DFT results

FePt2Ni (space group I-4m2), (100) surface, 3.7 Å film | r²SCAN (remark: doubtful) | DOS spin polarization near EF -54.17 %
orthorhombic NiHfAs₂ (nickel hafnium arsenide) (space group Pnma), (001) facet, thickness t = 19.4 Å | r²SCAN | surface energy σ 1.30 J m-2
orthorhombic F1 H4 K5 (space group Immm) | PET-MAD-S 1.6 (machine-learned potential) | enthalpy of formation -0.82 eV/atom
orthorhombic Sc-Ni-Cu compound Sc₃NiCu₂ (space group Cmmm) | GGA-PBEsol | mean density of states in a window of roughly ±0.2 eV centred on EF 0.710 states/eV per atom | Voigt–Reuss–Hill shear modulus 44.46 GPa | Hill-averaged Young's modulus 116.9 GPa | Poisson's ratio (Hill) 0.314 | longitudinal sound speed in the polycrystalline material 5.455 km/s | polycrystalline shear wave velocity 2.838 km/s